r2SCAN on r2SCAN+rVV10 geometries predicts that a surface Si atom (bonded to F and 2 Si, and to O of the adsorbate; 1.4 Å below the adsorbate-free surface's top heavy atom; one of 2 alike) beside reacted N2O (split into N2 (with no bond to the surface) and O (on Si)) on (2×1)-reconstructed Si(100) surface with each dimer atom capped by one F (adsorbed at an areal density of 0.85/nm²) (remark: other products may be lower) has a ground-state q<sub>Bader</sub>(Si) of 1.70 e and a Bader charge of Si with the core hole (hole charge included) of 0.94 e. r2SCAN predicts that a V<sub>Si</sub> center in sinoite (Si<sub>2</sub>N<sub>2</sub>O) (charge -4, atom: Si with 3 N at 1.59 to 1.77 Å and 1 O at 1.66 Å, 2.9 Å from the defect) has a Si Bader charge q (ground state) of 3.12 e and a Δq<sub>Bader</sub>(Si) relative to the pristine bulk of -0.01 e. r2SCAN on r2SCAN+rVV10 geometries gives a surface Si atom (bonded to O and 2 C, and to C of the adsorbate; 1.4 Å below the adsorbate-free surface's top heavy atom) beside reacted hexafluorobutadiene (turned into C5H3F6 (with CH3 from the slab, on Si)) on α-cristobalite SiO<sub>2</sub>(101) with OSiMe3 and OH coverages of 2.4 and 2.4 nm⁻² (adsorbed at an areal density of 0.61/nm²) (remark: one of several forms of this termination; other products may be lower) a ground-state q<sub>Bader</sub>(Si) of 2.88 e and a Bader charge of Si with the core hole (hole charge included) of 2.10 e. r2SCAN on r2SCAN+rVV10 geometries predicts that a Si atom (bonded to 3 C and N) of intact adsorbed SiMe3(NMe2) on bare CoSi2(111), ending in a Si-Co-Si trilayer (coverage 0.91 per nm²) has a ground-state q<sub>Bader</sub>(Si) of 2.83 e. r2SCAN on r2SCAN+rVV10 geometries predicts that a Si atom (in C3H9Si; bonded to 3 C, and to O of the surface) of the adsorbed product of the step SiMe3(NMe2) → SiMe3* + NMe2* on bare hexagonal La2O3(0001) (coverage 0.83 per nm²) (remark: the product may have lower forms) has a ground-state q<sub>Bader</sub>(Si) of 2.90 e. r2SCAN on r2SCAN+rVV10 geometries gives a Si atom (in Br2Si; bonded to 2 Br, and to O and Ru of the surface) of reacted SiBr4 (split into Br2Si (on O and Ru) and 2 × Br (on Ru)) on Ru(0001) with one hcp-bound O atom per four top-layer Ru atoms (2×2 periodicity) (adsorbed at an areal density of 0.99/nm²) (remark: other products may be lower) a ground-state q<sub>Bader</sub>(Si) of 2.06 e, a Bader charge of Si with the core hole (hole charge included) of 1.36 e and a number of electrons gained by the adsorbate on core-hole formation from Bader analysis, which overestimates the charge transfer of 1.19. r2SCAN on r2SCAN+rVV10 geometries predicts that a Si atom (in C4H13NSi2; bonded to N and C, and to 3 Rh of the surface) of reacted SiMe3(NHSiMe3) (split into C4H13NSi2 (on Rh) and 2 × CH3 (on Rh)) on clean Rh(111) surface (adsorbed at an areal density of 1.01/nm²) (remark: other products may be lower) has a ground-state q<sub>Bader</sub>(Si) of 2.27 e, a Bader charge of Si with the core hole (hole charge included) of 1.24 e and a number of electrons gained by the adsorbate on core-hole formation from Bader analysis, which overestimates the charge transfer of 1.58. r2SCAN on r2SCAN+rVV10 geometries gives a surface Si atom (bonded to 4 Ni and Si, and to Al of the adsorbate; 0.1 Å above the adsorbate-free surface's top heavy atom; one of 2 alike) beside reacted AlHMe2 (split into CH4Al (on Ni and Si) and CH3 (on Si)) on pristine (010) facet of Pnma NiSi (smallest lattice constant b) (adsorbed at an areal density of 0.89/nm²) (remark: the thin slab distorts; the surface is metastable, as it has a lower form; other products may be lower) a ground-state q<sub>Bader</sub>(Si) of -0.19 e and a Bader charge of Si with the core hole (hole charge included) of -0.83 e. r2SCAN predicts that silicon diffusing interstitially in NbN (P-6m2) has a QTAIM (Bader) net atomic charge of Si at the saddle point of 0.97 e, a magnetic moment of Si at the transition state of 0.0 Bohr magnetons, a saddle-point relaxation volume of 19.5 Å³ and a minimum Si-N distance at the transition state of 1.59 angstrom. r2SCAN on r2SCAN+rVV10 geometries gives a Si atom (in C3H9Si; bonded to 3 C, and to Al of the surface) of the adsorbed product of the step SiMe3(NMe2) → SiMe3* + NMe2* on clean Al(111) surface (adsorbed at an areal density of 0.91/nm²) (remark: the product may have lower forms) a ground-state q<sub>Bader</sub>(Si) of 1.66 e, a Bader charge of Si with the core hole (hole charge included) of 0.98 e and a number of electrons gained by the adsorbate on core-hole formation from Bader analysis, which overestimates the charge transfer of 0.67. r2SCAN predicts that C on Si's site next to interstitial H in β-Si3N4 (P63/m) (charge +1) has a Bader partial charge q on one silicon atom lying 2.8 Å from the defect center of 3.09 e, a Bader partial charge q on one silicon atom lying 2.9 Å from the defect center of 3.09 e, a Bader partial charge q on one silicon atom lying 3.0 Å from the defect center of 3.08 e, a Bader partial charge q on one nitrogen atom lying 3.1 Å from the defect center of -2.31 e, a Bader partial charge q on one silicon atom lying 3.1 Å from the defect center of 3.07 e and a Bader partial charge q on one nitrogen atom lying 3.2 Å from the defect center of -2.31 e. r2SCAN on r2SCAN+rVV10 geometries predicts that a surface Si atom (bonded to 2 Si and 3 Ti, and to 2 C of the adsorbate; 0.1 Å below the adsorbate-free surface's top heavy atom) beside intact adsorbed CoCp(CO)2 on bare, unpassivated (001) surface of the C54 polymorph of TiSi<sub>2</sub> (adsorbed at an areal density of 0.64/nm²) (remark: the thin slab distorts; the surface is metastable, as it has a lower form; at best metastable, as a reacted form is lower; a bond of the surface opens) has a ground-state q<sub>Bader</sub>(Si) of 0.61 e and a Bader charge of Si with the core hole (hole charge included) of -0.25 e. r2SCAN on r2SCAN+rVV10 geometries gives a Si atom (in H4NSi2; bonded to 3 H and N) of reacted trisilylamine (split into SiH2 (on N and Ta), 3 × H (on Ta) and H4NSi2 (on N and Ta)) on distorted cubic TaN(100) without adsorbates (adsorbed at an areal density of 0.65/nm²) (remark: the thin slab distorts; the surface is metastable, as it has a lower form; other products may be lower) a ground-state q<sub>Bader</sub>(Si) of 2.76 e, a Bader charge of Si with the core hole (hole charge included) of 1.98 e and a number of electrons gained by the adsorbate on core-hole formation from Bader analysis, which overestimates the charge transfer of 0.60. r2SCAN predicts that Si_P at the (110) APB in InP (F-43m) (after shear displacement parallel to the boundary plane, starting from the ideal structure, defect charge q = -1) has a Bader charge on Si at the site closest to the fault plane of 0.16 e, a distance between silicon and its closest atom, for Si on the site nearest the fault plane of 2.272 angstrom, a net atomic charge of Si from Bader analysis, far from the fault of -0.44 e and a Si nearest-neighbour distance far from the fault plane of 2.532 angstrom. r2SCAN on r2SCAN+rVV10 geometries predicts that a Si atom (in C3H9Si; bonded to 3 C, and to N of the surface) of the adsorbed product of the step N-H* + SiMe3(NMe2) → N-SiMe3* + HNMe2 on AlN(10-10) fully covered with Al-NH<sub>2</sub> and N-H groups (one NH<sub>2</sub> per top Al, one H per top N) (adsorbed at an areal density of 1.08/nm²) (remark: the product may have lower forms) has a ground-state q<sub>Bader</sub>(Si) of 2.87 e, a Bader charge of Si with the core hole (hole charge included) of 2.15 e and a number of electrons gained by the adsorbate on core-hole formation from Bader analysis, which overestimates the charge transfer of 0.32. r2SCAN on r2SCAN+rVV10 geometries gives a Si atom (bonded to 3 O and C, and to O of the surface) of intact adsorbed SiPh(OMe)3 on hydroxylated m-HfO<sub>2</sub>(-111) with terminal and bridging OH coverages of 2.3 and 2.3 nm⁻² (adsorbed at an areal density of 0.76/nm²) a ground-state q<sub>Bader</sub>(Si) of 3.10 e, a Bader charge of Si with the core hole (hole charge included) of 2.88 e and a number of electrons gained by the adsorbate on core-hole formation from Bader analysis, which overestimates the charge transfer of 0.27. r2SCAN gives an Al<sub>Si</sub> center in zircon (ZrSiO<sub>4</sub>) (charge -1, atom: Si with 4 O at 1.62 to 1.63 Å, 3.6 Å from the defect) a Si Bader charge q (ground state) of 3.18 e and a Δq<sub>Bader</sub>(Si) relative to the pristine bulk of -0.01 e. r2SCAN on r2SCAN+rVV10 geometries gives a Si atom (bonded to 3 H and Cl) of gaseous chlorosilane (SiH3Cl) (free gas-phase molecule) a ground-state q<sub>Bader</sub>(Si) of 2.67 e and a Bader charge of Si with the core hole (hole charge included) of 1.93 e. r2SCAN on r2SCAN+rVV10 geometries gives a Si atom (bonded to 3 H and Si; one of 2 alike) of gaseous disilane (Si2H6) (free gas-phase molecule) a ground-state q<sub>Bader</sub>(Si) of 1.85 e and a Bader charge of Si with the core hole (hole charge included) of 0.89 e. r2SCAN gives Si_Al at the (111) intrinsic stacking fault in AlAs (F-43m) (in the q = +1 charge state) a Bader charge on Si at the site closest to the fault plane of 1.21 e, a distance between silicon and its closest atom, for Si on the site nearest the fault plane of 2.394 angstrom, a net atomic charge of Si from Bader analysis, far from the fault of 1.21 e and a Si nearest-neighbour distance far from the fault plane of 2.395 angstrom. r2SCAN predicts that Si substituting for Ti in amorphous Ti<sub>35</sub>Al<sub>15</sub>N<sub>50</sub> (averaged over the different sites) (remark: a learned potential made the glass) has a Bader charge of Si of 2.84 e, a volume enclosed by the zero-flux surfaces around Si of 4.6 Å³, a local moment on the Si atom of 0.0 Bohr magnetons and a nearest-neighbour distance from Si of 1.76 angstrom. r2SCAN predicts that a nearest-neighbor Si<sub>Ga</sub>–Si<sub>Ga</sub> pair in InGaZnO<sub>4</sub> (P2/m) (Ga and Zn ordered in rows, charge +2, atom: Si with 4 O at 1.63 to 1.66 Å, part of the defect) has a Si Bader charge q (ground state) of 3.20 e. r2SCAN gives a Si<sub>Cu</sub> center in Cu (Fm-3m) a Bader charge on Si of 0.12 e, an atomic magnetic moment of silicon of 0.0 Bohr magnetons, a defect relaxation volume of 0.7 Å³ and a minimum Si-Cu distance of 2.52 angstrom. r2SCAN gives an extra Si atom in amorphous Ta75Si25 (relaxed from the largest voids, mean over sites) (remark: a learned potential made the glass) a q<sub>Bader</sub>(Si) at the lowest-barrier saddle point of -0.92 e, a Bader volume of Si at the saddle point of the lowest-barrier hop of 16.4 Å³, an on-site magnetic moment of silicon at the saddle point of the lowest-activation-energy hop of 0.0 Bohr magnetons and a nearest-neighbor distance of Si at the saddle point of the lowest-barrier hop of 2.39 angstrom. r2SCAN gives a single interstitial Si atom in a-WSi<sub>2</sub> (inserted into the largest voids, then relaxed, average over sites) (remark: a learned potential made the glass) a Bader partial charge of silicon at rest, not at the saddle point of -0.06 e, a V<sub>Bader</sub>(Si) at the energy minimum of 14.4 Å³, a Si magmom, relaxed site of 0.0 Bohr magnetons and a d<sub>NN</sub> of Si at its relaxed site of 2.38 angstrom. r2SCAN gives a Ru<sub>i</sub> center in 4H-SiC (4H host, defect charge +2) an average net Bader charge of 3 silicon atoms at a distance of 2.2 Å from the defect centre of 2.67 e, a q<sub>Bader</sub>(C) at 2.2 Å from the defect centre (mean of 3 atoms, lower-valued of 2 distinct sets there) of -2.55 e, a mean Bader charge on the 3 C atoms in the higher-valued of 2 groups at 2.2 Å from the defect centre of -2.45 e, an average net Bader charge of 3 silicon atoms at a distance of 2.6 Å from the defect centre of 2.73 e and an average net Bader charge of 3 silicon atoms at a distance of 3.6 Å from the defect centre of 2.73 e. r2SCAN gives a vacancy of Si next to interstitial H in zinc-blende SiGe (F-43m) (an ordered alloy, charge +1, atom: Si with 4 Ge at 2.40 to 2.44 Å, 3.8 Å from the defect) (remark: leaves out electrons in basins with no nucleus) a Si Bader charge q (ground state) of 0.32 e and a Δq<sub>Bader</sub>(Si) relative to the pristine bulk of -0.03 e.